Simulation summary

crystal & space group & case & functional & result & observed \\
\hline
HfGe₂TiO₈ & C2/m & +2% biaxial strain parallel to (010) & DFT-r2SCAN & length of lattice vector a 9.336 Å; b-axis lattice constant 5.880 Å; unit-cell edge length c 4.679 Å; ρ_calc 6.461 g/cm3; ⟨d_NN⟩ 1.934 Å; smallest first-neighbour distance of titanium 1.932 Å & - \\
orthorhombic tridymite (SiO2) & C2221 & - & revPBE+D3(BJ) & calculated E_g 6.01 eV & SiO2 (amorphous): band gap = 8.9 eV (approximate) \\